- gas-phase reaction of TiF₄ with HN(CH₃)₂ to form Ti(N(CH₃)₂)F₃ by proton transfer and HF elimination: ωB97M-V//ωB97X-D3(BJ) (remark: this method missed its lab check on activation energies; the saddle lies below the separated products) ΔH‡ (298 K, singlet path, vs. separated reactants) 60.1 kJ/mol